{"compound": "WAg", "space_group": "Cmmm", "system": "at 2.5 gigapascals", "method": "GGA-PBEsol", "remark": "doubtful", "length of lattice vector a [Å]": 3.045, "first-shell W bond distance (max.) [Å]": 3.239}
{"compound": "Ni2AuSn", "space_group": "Fm-3m", "method": "GGA-PBE", "length of lattice vector a [Å]": 6.205, "crystallographic density Dx [g/cm3]": 12.04, "nearest-neighbor distance averaged over all atoms [Å]": 2.687}
{"compound": "Sn2GeSiO8", "space_group": "Cmm2", "system": "+2% equibiaxial strain in (001)", "method": "GGA-PBE", "length of lattice vector a [Å]": 6.616, "lattice constant b [Å]": 6.632, "c [Å]": 6.001, "crystallographic density Dx [g/cm3]": 5.879, "nearest-neighbor distance averaged over all atoms [Å]": 1.893, "distance from oxygen to the closest atom in its first coordination shell [Å]": 1.805}
{"compound": "Al5InGa2P2As6", "space_group": "Pm", "method": "GGA-PBEsol", "length of lattice vector a [Å]": 5.665, "lattice constant b [Å]": 4.009, "c [Å]": 16.06, "crystallographic density Dx [g/cm3]": 4.101, "nearest-neighbor distance averaged over all atoms [Å]": 2.427, "β (conventional cell) [deg]": 90.08}
{"compound": "InGa2As3", "space_group": "I-4m2", "system": "-0.8% biaxial strain in the (001) plane", "method": "GGA-PBEsol", "length of lattice vector a [Å]": 4.066, "c [Å]": 17.61, "crystallographic density Dx [g/cm3]": 5.465, "nearest-neighbor distance averaged over all atoms [Å]": 2.484, "distance from arsenic to the closest atom in its first coordination shell [Å]": 2.459, "first-shell As bond distance (max.) [Å]": 2.601}
{"compound": "Cu5FBr4", "space_group": "I4/mmm", "system": "at 3 gigapascals", "method": "r²SCAN", "remark": "doubtful", "length of lattice vector a [Å]": 8.429, "c [Å]": 5.023, "nearest-neighbor distance averaged over all atoms [Å]": 2.344, "distance from bromine to the closest atom in its first coordination shell [Å]": 2.463, "first-shell Br bond distance (max.) [Å]": 2.652}
{"compound": "W2Se3S", "space_group": "Cm", "method": "PBE+D3(BJ)", "length of lattice vector a [Å]": 12.77, "lattice constant b [Å]": 3.253, "c [Å]": 5.630, "crystallographic density Dx [g/cm3]": 9.135, "nearest-neighbor distance averaged over all atoms [Å]": 2.470, "β (conventional cell) [deg]": 98.28}
{"compound": "PbB2CGe", "space_group": "Ima2", "system": "at 6 GPa", "method": "GGA-PBEsol", "length of lattice vector a [Å]": 8.205, "lattice constant b [Å]": 6.392, "c [Å]": 5.533, "crystallographic density Dx [g/cm3]": 7.175, "nearest-neighbor distance averaged over all atoms [Å]": 1.860, "distance from germanium to the closest atom in its first coordination shell [Å]": 1.971}
{"compound": "Ba2ZrPbO6", "space_group": "P4/mmm", "method": "GGA-PBEsol", "length of lattice vector a [Å]": 4.242, "c [Å]": 8.440, "crystallographic density Dx [g/cm3]": 7.316, "nearest-neighbor distance averaged over all atoms [Å]": 2.275}
{"compound": "Cs2AgCuO2", "space_group": "C2/m", "method": "GGA-PBEsol", "length of lattice vector a [Å]": 10.76, "lattice constant b [Å]": 5.804, "c [Å]": 5.234, "crystallographic density Dx [g/cm3]": 4.768, "nearest-neighbor distance averaged over all atoms [Å]": 2.236, "β (conventional cell) [deg]": 91.47}
{"compound": "Au2PbSnO4", "space_group": "P-3m1", "method": "GGA-PBE", "remark": "doubtful", "length of lattice vector a [Å]": 3.614, "c [Å]": 12.51, "nearest-neighbor distance averaged over all atoms [Å]": 2.104}
{"compound": "PtNi3Si4", "space_group": "Pm", "method": "GGA-PBE", "length of lattice vector a [Å]": 5.286, "lattice constant b [Å]": 3.425, "c [Å]": 5.762, "crystallographic density Dx [g/cm3]": 7.697, "nearest-neighbor distance averaged over all atoms [Å]": 2.322, "β (conventional cell) [deg]": 90.21}
{"compound": "SbVS4", "space_group": "P3m1", "system": "-3% biaxial strain in the (0001) plane", "method": "PBE+D3(BJ)", "length of lattice vector a [Å]": 3.364, "c [Å]": 11.66, "crystallographic density Dx [g/cm3]": 4.374, "nearest-neighbor distance averaged over all atoms [Å]": 2.473, "distance from antimony to the closest atom in its first coordination shell [Å]": 2.564, "first-shell Sb bond distance (max.) [Å]": 2.565}
{"compound": "RuVO4", "space_group": "P21/c", "system": "+1% equibiaxial strain in (001)", "method": "GGA-PBEsol", "length of lattice vector a [Å]": 4.833, "lattice constant b [Å]": 4.816, "c [Å]": 4.735, "crystallographic density Dx [g/cm3]": 6.510, "nearest-neighbor distance averaged over all atoms [Å]": 1.935, "distance from ruthenium to the closest atom in its first coordination shell [Å]": 1.980}
{"compound": "CuAl5", "space_group": "Pmmn", "system": "at 3 gigapascals", "method": "r²SCAN", "length of lattice vector a [Å]": 2.805, "lattice constant b [Å]": 13.62, "c [Å]": 4.611, "crystallographic density Dx [g/cm3]": 3.742, "nearest-neighbor distance averaged over all atoms [Å]": 2.664, "distance from copper to the closest atom in its first coordination shell [Å]": 2.639}
{"compound": "CoFe", "space_group": "R-3m", "system": "started as R-3m", "experimental value": "CoFe (phase not stated): density = 8.3 g/cm³ (Permendur, nominal 50% Co)", "method": "GGA-PBE", "length of lattice vector a [Å]": 2.513, "c [Å]": 24.97, "crystallographic density Dx [g/cm3]": 8.374, "nearest-neighbor distance averaged over all atoms [Å]": 2.487, "closest interatomic contact involving cobalt [Å]": 2.461}